Computed values

crystal	system	method	remark	energy barrier for the surface reaction from the adsorbed initial state [eV]	apparent activation energy relative to the gas-phase reactant [eV]
the reaction MoCl5* → MoCl4* + Cl* on Mo(110) precovered with 23.2 B per nm²	1.12 nm² cell	r2SCAN+rVV10//rev-vdW-DF2	the same calculation in rev-vdW-DF2 missed its lab check on clean surfaces' barriers; the saddle is mainly another motion than the bond's breaking; further bonds break past the saddle	0.27	-1.28
conversion of the ring species cyclo[CH(CH2CH3)CH2CH2CH2CH2CH2]* to cyclo[C(CH2CH3)CH2CH2CH2CH2CH2]* with release of H* onto Ru(10-11)	-	rev-vdW-DF2	this method missed its lab check	0.86	-0.12